Calculated properties

At the PBEsol level, Ir_3 cluster on monolayer WSe2 (lowest-energy geometry found, no chemical reaction with the support) (remark: the same calculation in r2SCAN+rVV10 missed its lab check; rests on an intact structure that is metastable against reacting with the surface) shows an energy to detach one atom as an isolated adatom of 2.41 eV.

At the r2SCAN level, a vacant Ru site in amorphous Ru50Ta50 (unweighted average over sites) (remark: not checked against measurements; a learned potential made the glass; only 2 sites gave a value; sites were chosen for an easy hop of the host's atom) shows a formation energy (against bulk Ru) of 2.22 eV.